DFT results

ordered CoTe0.5Se0.5 (space group No. 59)
functional: r2SCAN+rVV10
crystallographic density D_x: 8.02 g/cm^3
energy above the convex hull of competing phases: 91 meV per atom
atomization energy per atom: 3.93 eV per atom
density of states at the Fermi level: 0.62 per eV per atom

BaAgMnV2O8 (space group Cm)
functional: r2SCAN+U
crystallographic density D_x: 4.65 g/cm^3
energy above the convex hull of competing phases: 21 meV per atom

Li12O5(O2) (space group No. 65)
functional: r²SCAN
crystallographic density D_x: 2.03 g/cm^3
energy above the convex hull of competing phases: 64 meV per atom
atomization energy per atom: 3.87 eV per atom

Mn11SiO24 (space group Cmmm)
functional: r2SCAN+U
crystallographic density D_x: 5.14 g/cm^3
energy above the convex hull of competing phases: 14 meV per atom